low-cristobalite SiO2 (101) facet terminated by single silanols at 4.9/nm², O atom (in H5HfO3Si; bonded to Si and Hf) of the adsorbed product of the step Hf-O-H* + SiH3(NiPr2) → Hf-O-SiH3* + HNiPr2 (earlier: HfCl4 binds at O-H and loses Cl as HCl, then H2O replaces the grafted group's Cl with OH, releasing HCl (three times)), coverage 0.61 per nm²
functional: r2SCAN ΔSCF on r2SCAN+rVV10 geometries
remark: its lab check passed, but had no case like this; the product may have lower forms
O 1s BE (vs. E_vac of the adsorbate-free surface, one-point calibration to experiment): 537.13 eV
E_B(O 1s) − E_B(substrate O 1s): -0.84 eV
initial-state contribution to the O 1s core-level shift relative to the substrate peak: -0.49 eV
relaxation contribution to the O 1s chemical shift with respect to the substrate peak: -0.35 eV